Computed values

compound  symmetry  system  theory  work function Φ [eV]
TiMo2NbC4  C2/m  (010) surface, 4.6 Å film  DFT-HSE06  4.12